Calculated properties

HfZrTiNi2Pd2As4 (space group Pm) by r2SCAN => shear elastic modulus 65.6 GPa, E 171 GPa, ν 0.30, crystallographic density D_x 8.67 g/cm^3, inverse volume compressibility 141 GPa, universal elastic anisotropy index 0.11
Gd3MnGaS7 (space group P63) by r2SCAN => shear elastic modulus 36.3 GPa, E 91.2 GPa, ν 0.26, crystallographic density D_x 5.36 g/cm^3, inverse volume compressibility 62.1 GPa, universal elastic anisotropy index 0.17